Simulation summary

We ran r²SCAN+rVV10 on a sheet of SnHfO3 (space group R-3) (2 layers) and found that its electron band mass is 0.87 m_e.
We ran HSE06@PBE on In2AlSb3 (space group I-4m2) and found that its calculated band gap E_g is 0.87 eV.